Calculated properties

crystal & space group & case & theory & remark & result \\
\hline
TaSe$_{4}$(110) & P4/mcc, no. 124 & Se-terminated, with Se and Ta beneath & r²SCAN & - & out-of-plane displacement of outer selenium atoms (positive away from the slab centre) -0.08 Å \\
yttrium oxide & Ia-3, no. 206 & diffusion of O-site F via O vacancies, bixbyite, charge state +3 & r²SCAN & The guest and the vacancy have formal charges of one sign, so they may repel, and be kept together only by the definition & barrier to long-range migration in three dimensions 1.11 eV; highest solute-jump saddle-point energy E$_{sp}$ 1.00 eV \\
Ga$_{4}$SnS$_{7}$ & Pc, no. 7 & interstitial S ($\mathrm{S_{i}}$) & HSE06 & - & (2+/0) CTL above the VBM 1.08 eV; (2+/0) CTL below the CBM 2.16 eV; (0/2-) CTL above the VBM 2.27 eV; (0/2-) CTL below the CBM 0.97 eV \\
boron carbide & Cm, no. 8 & H incorporated on the C sublattice ($\mathrm{H_{C}}$), site at 0.57 0 0.92, multiplicity 2, Wyckoff letter a & HSE06 & - & zero-phonon line (ZPL) for electron capture at q = 0 2.79 eV; Franck-Condon shift d$_{FC}$ for capture of an electron by a center of charge 0 0.60 eV; average phonon energy ⟨ħω⟩ for electron trapping at a defect of charge 0 86 meV; lower-bound estimate of the Huang–Rhys parameter S for electron trapping in charge state 0 7.0; classical NMP barrier (e⁻ capture, initial charge state 0) 1.99 eV; peak emission energy E$_{em}$ for electron capture at charge 0 (if radiative) 2.19 eV \\
MgMnGa$_{2}$O$_{6}$(11-20) & R3, no. 146 & O-terminated, with O, O and MgMnGa$_{2}$ beneath, from the bulk band edges & r2SCAN+U & - & electron affinity 4.97 eV \\
C40 CrSi2 & P6222 & (10-10) surface, ending in 2 Si over Si, from the bulk band edges & r²SCAN & - & electron affinity 3.98 eV \\
CaCuO$_{2}$(001) & P4/mmm, no. 123 & terminated by half a plane of Ca, with CuO$_{2}$ beneath & r²SCAN & The ionisation energy lies outside the usual range, so it may be wrong & vacuum work function 1.21 eV \\
VNiSi & Pnma, no. 62 & neutral Si vacancy defect ($\mathrm{Va_{Si}}$), Si-rich & r²SCAN & - & defect formation energy 3.54 eV \\
La$_{3}$SbO$_{7}$(110) & Cmcm, no. 63 & terminated by half a plane of O, with O beneath, from the bulk band edges & r²SCAN & - & electron affinity 1.99 eV \\
antiperovskite Yb$_{3}$SnO(110) & - & terminated by half a plane of Yb, with YbSnO beneath & r²SCAN & - & scalar surface stress ½ Tr f (positive if tensile) 0.3 N/m \\
GaAl$_{3}$N$_{4}$ & Cm, no. 8 & C incorporated on the N sublattice ($\mathrm{C_{N}}$), Wyckoff position 2a at (0.44, 0, 0.76), chemical potentials most favourable to the defect & r2SCAN with HSE06 band edges & - & formation energy ΔE$_{f}$ with the Fermi level at the center of the bandgap 2.48 eV \\
GaF3 & R-3c & (11-20) surface, ending in half a plane of F over half a plane of F and F, from the bulk band edges & HSE06 & - & electron affinity 5.81 eV \\
low quartz (silica) & - & Zr-K pair ($\mathrm{Zr_{Si}}$–$\mathrm{K_{i}}$) & r²SCAN & the host may rearrange around Zr_Si–K_i(-1); Zr_Si–K_i(-1) may not be converged; the host may rearrange around K_i(-1) & complex binding energy (isolated defects minus complex) for $\mathrm{Zr_{Si}}^{0}$ + $\mathrm{K_{i}}^{-}$ → ($\mathrm{Zr_{Si}}$-$\mathrm{K_{i}}$)$^{-}$ 0.45 eV \\
Ca$_{0.65}$Ba$_{0.35}$WO$_{4}$ & C2/c, no. 15 & chemically disordered alloy & r²SCAN & - & E$_{form}$ -2.85 eV per atom \\
Ca$_{5}$Zn$_{2}$In(102) & I4/mcm, no. 140 & CaZn-terminated, with Ca beneath & r²SCAN & - & surface energy σ 0.63 J/m^2 \\
cubic Laves phase NbCo$_{2}$(100) & - & Nb-terminated, with 2 Co beneath & r²SCAN & - & vacuum work function 3.79 eV \\
monoclinic zirconia & P2$_{1}$/c, no. 14 & F-F pair ($\mathrm{F_{i}}$–$\mathrm{F_{i}}$) & HSE06 & the host may rearrange around F_i–F_i(0); F_i(+1) can rearrange into a lower defect; F_i can rearrange into a lower defect & complex binding energy (isolated defects minus complex) for Fermi level at the host's own trapped hole's level 1.04 eV \\
CsCuS$_{4}$(001) & P2$_{1}$2$_{1}$2$_{1}$, no. 19 & Cs-terminated, with S beneath, from the bulk band edges & r2SCAN+rVV10 & - & electron affinity 1.92 eV \\
TbNiAl$_{2}$(100) & Cmcm, no. 63 & TbNiAl$_{2}$-terminated, with TbNiAl$_{2}$ beneath & r²SCAN & - & out-of-plane displacement of outer terbium atoms (positive away from the slab centre) -0.05 Å; out-of-plane displacement of outer aluminum atoms (positive away from the slab centre) 0.01 Å; out-of-plane displacement of outer nickel atoms (positive away from the slab centre) -0.08 Å \\
Mg$_{4}$SnSe$_{6}$ & Cc, no. 9 & Mg-on-Sn antisite ($\mathrm{Mg_{Sn}}$) & r2SCAN+rVV10 with HSE06 band edges & further charges may be stable & number of unpaired electrons (q = 0) 0.00; number of unpaired electrons (q = -1) 1; number of unpaired electrons (q = -2) 0.00 \\
MnIr$_{5}$Al$_{4}$(001) & P4/mmm, no. 123 & Mn-terminated, with Ir beneath & r²SCAN & - & vacuum work function 2.89 eV \\
SbAsO$_{4}$(011) & P2$_{1}$/m, no. 11 & Sb-terminated, with O and 2 O beneath, from the bulk band edges & r2SCAN+rVV10 & - & electron affinity 1.76 eV \\
sodium tetrabromogallate(100) & Pnma, no. 62 & terminated by 2 Br, with Na beneath & r2SCAN+rVV10 & - & surface energy σ 0.16 J/m^2 \\
Ba$_{2}$ZnF$_{6}$(110) & Cmce, no. 64 & F-terminated, with Ba beneath, from the bulk band edges & HSE06 & - & electron affinity 0.36 eV \\
Y2Mg17 & R-3m & (01-12) surface, ending in half a plane of Mg over 3 Mg and 3 Mg & r²SCAN & - & out-of-plane displacement of outer magnesium atoms (positive away from the slab centre) -0.12 Å \\
UV$_{2}$Al$_{20}$(110) & Fd-3m, no. 227 & terminated by 2 Al, with VAl beneath & r²SCAN & - & vacuum work function 4.10 eV \\
Ag$_{2}$HgGeS$_{4}$(001) & I-42m, no. 121 & terminated by half a plane of Ag, with 2 S beneath, from the bulk band edges & r²SCAN & - & ionization energy 5.26 eV \\
MgBeSn$_{2}$As$_{4}$ & I-4, no. 82 & - & r2SCAN+rVV10 & - & energy above the ground-state hull 23 meV atom⁻¹; atomisation energy per atom 3.41 eV per atom; density ρ 4.82 g/cc; DFT+SOC formation energy -0.304 eV per atom \\
TbAgPb & P6$_{3}$mc, no. 186 & single antimony impurity atom & r²SCAN & it replaces Pb; with a chemical potential of -0.69 eV for the replaced atom & heat of solution with respect to the pure elemental solute -1.19 eV \\
cubic perovskite strontium germanate(211) & - & terminated by half a plane of O, with SrGeO beneath, from the bulk band edges & r²SCAN & - & ionization energy 6.64 eV \\
damiaoite (PtIn$_{2}$) & - & (100) surface plane, terminated by 2 In, with Pt beneath & r²SCAN & - & vacuum work function 3.70 eV \\
SiGe & F-43m & La migration by the interstitial mechanism, ordered zinc-blende, charge +3 & r²SCAN & In r2SCAN, at the highest saddle, a mostly empty level lies below the host's valence edge, so the defect may not quite hold this charge there; At the highest saddle the closed shell isn't the lowest electronic state & barrier to long-range migration in three dimensions 1.17 eV \\